Within rev-vdW-DF2, the Sn(NO3)4 crystal (crystal of discrete molecules packed in P21/c, 4 f.u. in the primitive cell) is found to have an average tin–oxygen bond length of 2.204 Å, a shortest non-bonded O...N distance between molecules of 2.87 Å, a shortest intermolecular O···O distance of 2.89 Å, a shortest intermolecular N···N distance of 3.75 Å and a shortest non-bonded Sn...O distance between molecules of 3.96 Å.